DFT results

LaSn3(100) (Pm-3m)/AuBr(001) (P42/ncm) stack; r2SCAN+rVV10 (remark: this method failed a lab check: work of separation); work of separation per unit area: 1.17 J/m^2
SrZrO3(010) (Pnma) with a PbZrO3(001) (Pbam) overlayer; r2SCAN+rVV10 with HSE06 band edges; valence band offset of PbZrO3 with respect to SrZrO3: 1.01 eV; conduction band offset of PbZrO3 with respect to SrZrO3: -0.762 eV
KN3(100) (I4/mcm)/Te(10-10) (P3121) stack; r2SCAN+rVV10; work of separation per unit area: 0.207 J/m^2; minimum interfacial distance: 3.20 Å; dipole-induced potential shift at the interface: -0.0600 eV
BaTiO3(11-20) (R3m) with a ZnSe(110) (F-43m) overlayer; r2SCAN+rVV10 with HSE06 band edges; valence band offset of ZnSe with respect to BaTiO3: 2.71 eV; conduction band offset of ZnSe with respect to BaTiO3: 1.38 eV
SbTe2 in P-3m1, no. 164, partner: MgO(001), face: (0 0 1); r2SCAN+rVV10; r2SCAN+rVV10 work of adhesion to MgO(001): 0.33 J/m^2; excess energy per unit area of the interface with MgO(001) (r²SCAN with rVV10 nonlocal correlation): 1.13 J/m^2
Pm-3m TmAu(100) on F-43m AgI(110); r2SCAN+rVV10 (remark: this method failed a lab check: work of separation); work of separation per unit area: 1.88 J/m^2
HfIr3(110) (Pm-3m)/La2O3(110) (Ia-3) stack; r2SCAN+rVV10 (remark: this method failed a lab check: work of separation); work of separation per unit area: 2.24 J/m^2
Bi2Al4O9(010) (Pbam)/GaAs(110) (F-43m) stack; r2SCAN+rVV10; work of separation per unit area: 0.449 J/m^2; minimum interfacial distance: 1.92 Å; dipole-induced potential shift at the interface: -1.27 eV